## Be-Os-Sn compound BeOsSn (I4mm)
MACE-MPA-0 (machine-learned potential) results
lowest q = 0 optical phonon frequency ν_opt (minus sign if imaginary): 118.3 cm-1

## YMg2SbO6 (R3)
DFT (r2SCAN) results
static εr: 11.6

## Co-Mo-Cu compound CoMoCu (P4/nmm), on the lattice of TiMoCu
DFT (PBEsol) results
remark: without LO-TO splitting
ω_max(Γ): 228 cm-1

## aluminum ruthenium arsenide (AlRuAs) (P4/nmm)
DFT-LDA results
volume per atom: 15.5 Å³/atom

## cesium yttrium tin chloride (CsYSnCl6) (P312), -1.5% biaxial strain in the (0001) plane
PET-OMAD-S (machine-learned potential) results
volume per atom: 36.3 Å³/atom

## Ba-Au-Sn compound BaAuSn (P63/mmc)
r2SCAN+SOC results
calculated band gap Eg: 0.00 eV

## RbNa2H3 (Immm), +1.5% uniaxial strain along [001], other dimensions held
PET-MAD-S 1.6 (machine-learned potential) results
lowest q = 0 optical phonon frequency ν_opt (minus sign if imaginary): 79.23 cm-1

## francium barium lead fluoride (Fr2BaPbF6) (R3)
r2SCAN+SOC results
calculated band gap Eg: 4.75 eV